Calculated properties

Within transition-state theory on rev-vdW-DF2//r²SCAN+rVV10 (no better than guessing on published processes), the initial uptake of bis(cyclopentadienyl)dihydridomolybdenum with no inhibitor on bare Mo(110) versus amorphous Si3N4 with 4.3 NH2 and 4.3 NH per nm² (precursor at 10 Pa) (remark: this method missed its lab check on sticking probabilities; first steps on ideal surfaces, not a film's selectivity; one patch of a glass that a learned potential made; the slab has a lower form; this approach missed its lab check on selectivity; uptake on Mo(110) may be too high) is found to have a log10 of the relative uptake rate on Mo(110) versus Si₃N₄ at 150 °C of 21.3, a log10 of the relative uptake rate on Mo(110) versus Si₃N₄ at 250 °C of 18.3 and a log10 of the relative uptake rate on Mo(110) versus Si₃N₄ at 350 °C of 16.2.